Ga vacancy near the interface of Al2O3 on GaN(0001), 0.8-Å depth in GaN relative to interface 1, (0001) (Ga-polar) GaN face adjoining Al₂O₃, bonded to 3 N plus 1 O atoms
functional: HSE06
remark: one site in one model; a broken-symmetry spin state; this method missed its lab check
isotropic N-14 hyperfine coupling constant of the atom with the largest spin density, charge state 0: 33.4 MHz

O vacancy–N complex near the amorphous Al₂O₃/bixbyite In₂O₃(001) interface, in bixbyite In₂O₃, 4.7 Å from interface 1
functional: HSE06
remark: one site in one model; this method missed its lab check
isotropic N-14 hyperfine coupling constant of the atom with the largest spin density, charge state +2: 28.1 MHz

Si2=N• dangling bond near the Si₄O₅N₂/Si(001) interface, 4.5 Å into the a-Si₄O₅N₂ from interface 2
functional: HSE06
remark: one site in one model; this method missed its lab check
isotropic N-14 hyperfine coupling constant of the atom with the largest spin density, charge state 0: 23.9 MHz

a C dangling bond (backed by three C, a C on a Si site of the top layer) with N in place of the C near the interface of SiO2 on the polar faces of 4H-SiC (model 4), 1.1 Å into the 4H-SiC from interface 1, the Si face, (0001), of 4H-SiC against SiO2
functional: HSE06
remark: one site in one model; this method missed its lab check
isotropic N-14 hyperfine coupling constant of the atom with the largest spin density, charge state +1: 50.9 MHz

N on O's site with added H near the interface of amorphous HfO2 on amorphous In3GaZn2O8, 6.4 Å into the amorphous In3GaZn2O8 from interface 1
functional: HSE06
remark: one site in one model; the passivant doesn't stay bonded at the defect; this method missed its lab check
isotropic N-14 hyperfine coupling constant of the atom with the largest spin density, charge state +3: 34.8 MHz

near-interface N_O with added F in a-SiO₂/a-InGaZnO₄ (model 2), 1.5 Å into the a-InGaZnO₄ from interface 1
functional: HSE06
remark: one site in one model; this method missed its lab check
isotropic N-14 hyperfine coupling constant of the atom with the largest spin density, charge state +2: 43.6 MHz

near-interface O vacancy with 2 N substituted for 2 O beside it, for amorphous HfO₂ on amorphous InGa₃Zn₂O₈, 0.2 Å into the a-HfO₂ from interface 1
functional: HSE06
remark: one site in one model; this method missed its lab check
isotropic N-14 hyperfine coupling constant of the atom with the largest spin density, charge state +1: 17.4 MHz

defect complex of an oxygen vacancy and an added nitrogen atom near the a-HfO₂/a-InGaZn₄O₇ heterointerface, 2.7 Å into the a-InGaZn₄O₇ from interface 1
functional: HSE06
remark: one site in one model; this method missed its lab check
isotropic N-14 hyperfine coupling constant of the atom with the largest spin density, charge state +3: 25.3 MHz

defect complex of an oxygen vacancy and an added nitrogen atom near the a-Al₂O₃/a-InGaZnO₄ heterointerface, 0.4 Å into the a-Al₂O₃ from interface 2
functional: HSE06
remark: one site in one model; this method missed its lab check
isotropic N-14 hyperfine coupling constant of the atom with the largest spin density, charge state 0: 21.2 MHz

dangling bond on an N atom bonded to three Ga, near the SiO₂–GaN(11̄00) interface, in the GaN, 0.9 Å away from interface 2
functional: HSE06
remark: one site in one model; this method missed its lab check
isotropic N-14 hyperfine coupling constant of the atom with the largest spin density, charge state 0: 35.2 MHz

near-interface O vacancy with 2 N substituted for 2 O beside it, for amorphous HfO₂ on amorphous In₂O₃, 1.3 Å into the a-In₂O₃ from interface 1
functional: HSE06
remark: one site in one model; this method missed its lab check
isotropic N-14 hyperfine coupling constant of the atom with the largest spin density, charge state +1: 21.2 MHz